Calculations on Pb6S5 (C2/m, monoclinic) (biaxial ε∥ = -1%, (001) plane) with PET-OMAD-S (machine-learned potential) yield a volume of 26.6 Å³ per atom. With PBEsol, we obtain for AuO (P42/mmc) a volume of 14.9 Å³ per atom. Calculations on YCdRbBr5Cl (P1, triclinic) with PBEsol yield a volume of 36.1 Å³ per atom. With HSE06, we obtain for Ba2Sr2AsBiO (Imm2) a volume of 32.8 Å³ per atom. With optB86b-vdW, we obtain for ZrHf2N (Cmmm, orthorhombic) a volume of 17.4 Å³ per atom. Calculations on ordered Hg0.2Zn0.8Te (R3m, rhombohedral) (ε_[1-100] = +1.5%, uniaxial) with vdW-DF-C09 yield a volume of 29.3 Å³ per atom. With LDA, we obtain for MgZnTe2 (P-4m2) a volume of 30.1 Å³ per atom. Calculations on GaInAsP (P-4m2, tetragonal) (ε_[001] = -0.75%, uniaxial) with PBEsol yield a volume of 23.9 Å³ per atom.